First-principles data

Compound	Functional	Surface free energy γs [J/m2]	Δμ at which the surface clears [eV]	Average surface stress τ_avg [N/m]	Distance from a phase boundary [eV]	Segregation energy E_seg [eV]
Sb in the Si(001) surface at a strain of −4% and As chemical potential Δμ = −0.3 eV	r²SCAN	0.671	-0.971	1.76	0.67	-1.61